ScSi [Pnma] (on the lattice of TiSi) was studied in TPSS, where its DOS near EF (about ±0.2 eV) equals 0.532 states/eV per atom. tetragonal Sc₂Te [I4/mmm] (+3% (001) biaxial strain) was studied in HISS, where its DOS near EF (about ±0.2 eV) equals 0.875 states/eV per atom, its total energy per atom referenced to zero strain equals 17.77 meV per atom and its avg. in-plane stress (+ = tension) equals 3.846 GPa.